Calculated properties

At the RPA@r2SCAN level, PtAu5 (P-62m) (remark: doubtful: it includes the strain energy of another functional's geometry) shows a formation energy of 0.02 eV per atom.
According to MACE-MPA-0 (machine-learned potential), GdNaS2 (R-3m) has a formation energy of -1.85 eV per atom.